Simulation summary

HSE06 with spin-orbit coupling gives HeZnTe (F-43m) a HSE06+SOC band gap of 2.27 eV, a HSE06 valence-band split-off energy of 0.957 eV, a spin splitting at the top of the valence band with the HSE06 hybrid functional of 0.000 meV, a CBM spin splitting (HSE06) of 11 meV, a HSE06 Rashba coefficient α_R at the CBM of 0.51 eV Å and a fraction of the CBM spin texture along a single axis (HSE06) of 50 %.
r²SCAN predicts that Cs12 Cu11 O12 (C2, monoclinic) has a calculated smallest direct band-gap energy E_g,dir of 0.65 eV.
GGA-PBE gives Fe1 Ge1 Ir1 (F-43m, cubic) an enthalpy of formation of -0.11 eV per atom.
HSE predicts that TlLuF6 (P-6) has a calculated smallest direct band-gap energy E_g,dir of 5.12 eV.